First-principles data

GGA-PBEsol run on Ba2Mg2SiGe (Pmc21) (remark: without LO-TO splitting) finished: highest zone-center phonon = 251 cm⁻¹